Calculated properties

W2Nb in I4/mmm, no. 139, (001) in-plane biaxial strain of +0.8% / PBEsol / calculated band gap: 0.00 eV
AlCu2Pt in C2/m, no. 12, -1% strain applied along the [100] axis / PBEsol / N(E) within ~0.2 eV of E_F: 0.303 states/eV per atom / Fermi-surface average of v_F: 8.365 10⁵ m/s